First-principles data

* In0.208Y1.792O3 (Ia-3), chemically disordered alloy: r2SCAN meta-GGA formation energy per atom -3.65 eV/atom
* KSi2P3 (C2/c), P-site Ge, site 8f at 0.13 0.19 0.32: r²SCAN with HSE06 band edges ZPL position for hole capture by a center of charge -1 0.98 eV, structural relaxation energy after a defect of charge -1 captures a hole 0.32 eV, average phonon energy for hole capture in charge state -1 30 meV, Huang–Rhys factor (lower bound) for hole capture in the -1 charge state 11.0, classical barrier ΔE_b for non-radiative hole capture in the -1 charge state 0.33 eV, peak photon energy emitted if hole capture by the -1 charge state is radiative 0.66 eV
* CaTe2O5 (P21/c), Te on Ca's site: HSE06 hybrid DFT (-/2-) thermodynamic transition level above the valence band edge 3.56 eV, (-/2-) thermodynamic transition level below the conduction band edge 1.15 eV
* Ge5Te4S (Imm2), (010) surface, ending in Ge over Te, from the bulk band edges: r²SCAN+rVV10 ionization potential (IP) 4.35 eV
* InGaZnO4 (indium gallium zinc oxide) (P2/m), vacancy–H defect pair (V_O–H_i), an ordered alloy: HSE06 hybrid DFT total magnetic moment in charge state +1 0 μB
* (112) intermetallic Y2Rh2In surface (Immm), Rh termination above Y: r2SCAN meta-GGA E_surf 1.17 J/m2
* BaNiGe (Pnma), (001) surface, ending in Ba over Ge: r2SCAN meta-GGA E_surf 0.56 J/m2
* (110) zircon-type TbCrO4 surface, 2 O termination above TbCr, pattern: 2 of 2 that end so: r2SCAN meta-GGA workfunction 4.97 eV